r2SCAN+D3(BJ)-ATM gives ordered Zr0.8Ti0.2O2 (#71) (remark: doubtful) a direction-averaged hole mass m_h (harmonic mean) of 0.703 m0.
revPBE predicts that CaF2 (Fm-3m) has a direction-averaged hole mass m_h (harmonic mean) of 2.131 m0.
PBEsol predicts that Ge1 Mg1 O2 (#31) has a direction-averaged hole mass m_h (harmonic mean) of 1.110 m0.
r2SCAN predicts that Al1 Ga1 O3 (#167) has a direction-averaged hole mass m_h (harmonic mean) of 0.836 m0.
PBE gives LaLuTa2O8 (P2) a direction-averaged hole mass m_h (harmonic mean) of 3.836 m0.
PBE predicts that Ba4 O10 Pt1 Ti2 (#64) (under uniaxial strain of +3% in the [010] direction) (remark: doubtful) has a direction-averaged hole mass m_h (harmonic mean) of 2.404 m0.
PBEsol predicts that ordered SnS1.25Se0.75 (#8) ((001) biaxial strain, ε = -1%) (remark: doubtful) has a direction-averaged hole mass m_h (harmonic mean) of 0.553 m0.
LAK gives ScBN2 (P3m1) a direction-averaged hole mass m_h (harmonic mean) of 1.050 m0.
AM05 predicts that Hf1 O8 Si1 Zr2 (#65) has a direction-averaged hole mass m_h (harmonic mean) of 2.140 m0.
r2SCAN+rVV10 gives Ga3 In5 S3 Se5 (#6) a direction-averaged hole mass m_h (harmonic mean) of 0.301 m0.
PBEsol predicts that Ge1 O8 Zr3 (#12) has a direction-averaged hole mass m_h (harmonic mean) of 2.067 m0.
LDA gives ordered In1.5Al0.5O3 (#146) a direction-averaged hole mass m_h (harmonic mean) of 2.409 m0.